We ran DFT-r2SCAN on Cl₃CuRb₂ in No. 62 and found that its self-trapped hole (STH) binding energy is 0.61 eV and its STH level depth is 1.42 eV. When BaMgO₂ in No. 152 is calculated with r2SCAN+rVV10, the self-trapped hole (STH) binding energy is 0.49 eV and the STH level depth is 1.36 eV. When Na₁₆O₂₄Si₇ in No. 1 is calculated with DFT-r2SCAN, the self-trapped hole (STH) binding energy is 1.57 eV and the STH level depth is 3.20 eV. We ran DFT-r2SCAN on Al₁₆CuLi₁₅O₃₂ in No. 166 and found that its self-trapped hole (STH) binding energy is 1.28 eV and its STH level depth is 2.53 eV. When HfO₃Sn in No. 148 is calculated with r2SCAN+rVV10 (remark: no self-trapped carrier was found), the self-trapped hole (STH) binding energy is 0.00 eV. We ran r2SCAN+rVV10 on CsRb5Mg5Br2Cl14 in I4mm and found that its self-trapped hole (STH) binding energy is 0.26 eV and its STH level depth is 1.37 eV. When Al₂O₇Si₂ in No. 15 is calculated with DFT-r2SCAN, the self-trapped hole (STH) binding energy is 0.95 eV, the STH level depth is 2.47 eV and the depth of the self-trapped hole level on O is 2.47 eV. When Mg2Zn2Ta2O9 in P-3c1 is calculated with DFT-r2SCAN, the self-trapped hole (STH) binding energy is 0.46 eV and the STH level depth is 1.84 eV. When lithium carbide in No. 71 is calculated with DFT-r2SCAN, the self-trapped hole (STH) binding energy is 0.43 eV and the STH level depth is 1.08 eV. When Ge3Te2O12 in R-3 is calculated with DFT-r2SCAN, the self-trapped hole (STH) binding energy is 0.97 eV, the STH level depth is 2.42 eV and the depth of the self-trapped hole level on O is 2.42 eV. We ran DFT-r2SCAN on O₉Ta₂Ti₂ in No. 15 and found that its self-trapped hole (STH) binding energy is 0.38 eV and its STH level depth is 1.40 eV. When AgB3O5 in Pna21 is calculated with DFT-r2SCAN, the self-trapped hole (STH) binding energy is 0.55 eV and the STH level depth is 1.39 eV. We ran DFT-r2SCAN on FO₄PSn in No. 15 and found that its self-trapped hole (STH) binding energy is 0.70 eV, its STH level depth is 2.10 eV and its depth of the self-trapped hole level on O is 2.10 eV. When Sc₃CH₃F₈ in No. 8 is calculated with DFT-r2SCAN, the self-trapped hole (STH) binding energy is 1.41 eV and the STH level depth is 2.81 eV. When Cu₃K₂Li₃O₁₂P₃Rb in No. 1 is calculated with DFT-r2SCAN, the self-trapped hole (STH) binding energy is 1.31 eV and the STH level depth is 2.55 eV. When Ca₃O₄Sr in No. 221 is calculated with DFT-r2SCAN, the self-trapped hole (STH) binding energy is 0.41 eV and the STH level depth is 1.14 eV. When LiSrBiMoO6 in Pna21 is calculated with DFT-r2SCAN, the self-trapped hole (STH) binding energy is 0.53 eV and the STH level depth is 1.20 eV. When GeO₃Sn in No. 148 is calculated with r2SCAN+rVV10 (remark: no self-trapped carrier was found), the self-trapped hole (STH) binding energy is 0.00 eV. We ran DFT-r2SCAN on B₇Ba₃HO₂₄Si₅ in No. 1 and found that its self-trapped hole (STH) binding energy is 0.74 eV and its STH level depth is 1.75 eV. We ran r2SCAN+rVV10 on SiO2 in C2/m and found that its self-trapped hole (STH) binding energy is 0.68 eV and its STH level depth is 2.13 eV. We ran DFT-r2SCAN on zircon-type tantalum borate and found that its self-trapped hole (STH) binding energy is 0.10 eV and its STH level depth is 0.91 eV. When barium trititanate in No. 11 is calculated with DFT-r2SCAN, the self-trapped hole (STH) binding energy is 0.64 eV and the STH level depth is 1.75 eV. We ran DFT-r2SCAN on BaTiF6 in R-3m and found that its self-trapped hole (STH) binding energy is 1.43 eV, its STH level depth is 3.61 eV and its self-trapped hole (STH) migration energy is 0.06 eV. We ran DFT-r2SCAN on K₄OS₃Zn₂ in No. 8 and found that its self-trapped hole (STH) binding energy is 0.48 eV and its STH level depth is 1.49 eV. When O₁₂WY₆ in No. 148 is calculated with r2SCAN+rVV10, the self-trapped hole (STH) binding energy is 0.73 eV and the STH level depth is 1.94 eV. When Rb2HI in R-3m is calculated with r2SCAN+rVV10, the self-trapped hole (STH) binding energy is 1.21 eV and the STH level depth is 3.82 eV. We ran r2SCAN+rVV10 on MgTcO4F in C2/c and found that its self-trapped hole (STH) binding energy is 0.68 eV and its STH level depth is 1.82 eV. When CsO₉RbSi₄ in No. 173 is calculated with DFT-r2SCAN, the self-trapped hole (STH) binding energy is 0.68 eV and the STH level depth is 2.14 eV. When Ca2Hf3O8 in C2/m is calculated with DFT-r2SCAN, the self-trapped hole (STH) binding energy is 0.79 eV, the STH level depth is 2.14 eV and the depth of the self-trapped hole level on O is 2.14 eV. When CuLiNaO₄P in No. 145 is calculated with DFT-r2SCAN, the self-trapped hole (STH) binding energy is 1.44 eV and the STH level depth is 2.75 eV. We ran DFT-r2SCAN on potassium metaarsenate in No. 2 and found that its self-trapped hole (STH) binding energy is 1.19 eV and its STH level depth is 2.66 eV. When RBBF in No. 155 is calculated with DFT-r2SCAN, the self-trapped hole (STH) binding energy is 1.13 eV and the STH level depth is 3.21 eV.